{"formula": "Ru3Ir", "sg": "Pmm2", "xc": "PBEsol", "enthalpy of formation [eV/atom]": -0.05}
{"formula": "hexagonal Al4SeS3", "sg": "No. 187", "xc": "r²SCAN", "remark": "doubtful: it includes the strain energy of another functional's geometry", "enthalpy of formation [eV/atom]": -0.97}
{"formula": "tetragonal Ti2Ge2SeS", "sg": "No. 99", "xc": "PBE", "remark": "doubtful: it includes the strain energy of another functional's geometry", "enthalpy of formation [eV/atom]": -0.77}
{"formula": "FeB-type ZrSi", "xc": "PET-MAD-S 1.6 (machine-learned potential)", "enthalpy of formation [eV/atom]": -1.00, "expt.": "formation enthalpy -37 kcal/mol (FeB type, 298 K)"}
{"formula": "trigonal TiMoN2", "sg": "No. 164", "case": "P-3m1 order with 62% unlike pairs", "xc": "MACE-MPA-0 (machine-learned potential)", "enthalpy of formation [eV/atom]": -0.96}
{"formula": "orthorhombic Hf2TaMoSi4", "sg": "No. 25", "xc": "AM05", "remark": "doubtful: it includes the strain energy of another functional's geometry", "enthalpy of formation [eV/atom]": -0.41}
{"formula": "trigonal Ta2NbN3", "sg": "No. 143", "xc": "PBEsol", "enthalpy of formation [eV/atom]": -1.39}
{"formula": "monoclinic PbSiGe2", "sg": "No. 3", "xc": "LDA", "enthalpy of formation [eV/atom]": 0.31}
{"formula": "orthorhombic Sn3HfO8", "sg": "No. 47", "xc": "MACE-MPA-0 (machine-learned potential)", "enthalpy of formation [eV/atom]": -2.29}
{"formula": "trigonal ThSn2O6", "sg": "No. 162", "xc": "PBEsol", "enthalpy of formation [eV/atom]": -2.40}
{"formula": "Hf6VSiC4", "sg": "P-6m2", "xc": "PET-OMat-S (machine-learned potential)", "enthalpy of formation [eV/atom]": -0.72}
{"formula": "rhombohedral Ge5SiN8", "sg": "No. 166", "xc": "PBE", "enthalpy of formation [eV/atom]": -0.10}
{"formula": "hexagonal VMn2", "sg": "No. 194", "xc": "SevenNet-l3i5 (machine-learned potential)", "enthalpy of formation [eV/atom]": -0.19}
{"formula": "tetragonal LaAlSe3", "sg": "No. 119", "xc": "PBE+D3(BJ)", "enthalpy of formation [eV/atom]": -1.25}
{"formula": "monoclinic Ga3Al3Bi2N4", "sg": "No. 8", "xc": "PBEsol", "enthalpy of formation [eV/atom]": -0.38}
{"formula": "orthorhombic Fe2AlB2", "sg": "No. 65", "xc": "PBE", "enthalpy of formation [eV/atom]": -0.39}